DFT results

According to HSE06 hybrid DFT, Fe on Ti's site in anatase TiO2 (space group I41/amd) (charge -1, spin 5/2, about D2d symmetry, nucleus: Ti with 6 O at 1.90 to 2.00 Å, 3.03 Å from the atom with the most spin, mean of 4 alike) (remark: not checked against measurements) has a quadrupole coupling constant eQV_zz/h for titanium-47 of -4.11 MHz and an EFG asymmetry parameter η of 0.11.
At the PBEsol on HSE06 geometries level, a titanium interstitial in β-silicon nitride (space group P63/m) (charge +1, spin 3/2, about S6 symmetry, nucleus: Ti with 6 N at 2.43 Å, part of the defect and with the most spin) (remark: not checked against measurements) shows a quadrupole coupling constant eQV_zz/h for titanium-47 of 9.93 MHz.
According to r²SCAN on HSE06 geometries, a titanium interstitial in silicon (charge +1, spin 3/2, about Td symmetry, nucleus: Ti with 10 Si at 2.47 to 2.77 Å, part of the defect and with the most spin) (remark: not checked against measurements) has a quadrupole coupling constant eQV_zz/h for titanium-47 of 0.00 MHz.
At the HSE06 hybrid DFT level, a titanium interstitial in 4H-silicon carbide (4H polytype, charge 0, spin 1, about Cs symmetry, nucleus: Ti with 6 C at 2.13 to 2.36 Å and 6 Si at 2.20 to 2.46 Å, part of the defect and with the most spin) (remark: not checked against measurements; the ground state is unsure) shows a quadrupole coupling constant eQV_zz/h for titanium-47 of 16.5 MHz and an EFG asymmetry parameter η of 0.21.
According to DD-PBE0 on HSE06 geometries, a pair made of an oxygen vacancy and a titanium substitutional on hafnium in m-hafnium oxide (charge +1, spin 1/2, on the O site with 3 Hf at a mean 2.08 Å, about C1 symmetry, nucleus: Ti with 6 O at 1.96 to 2.28 Å, part of the defect and with the most spin) (remark: not checked against measurements) has a quadrupole coupling constant eQV_zz/h for titanium-47 of -40.8 MHz.
At the r²SCAN on HSE06 geometries level, a titanium vacancy in tetragonal strontium titanate (charge -1, spin 1/2, about C1 symmetry, nucleus: Ti with 6 O at 1.78 to 2.39 Å, 3.39 Å from the atom with the most spin) (remark: this charge is never the stable one; the state is in doubt; some of the distortion may be the host's own) shows a quadrupole coupling constant eQV_zz/h for titanium-47 of 41.9 MHz and a local spin population from Voronoi analysis of 0.004 electrons.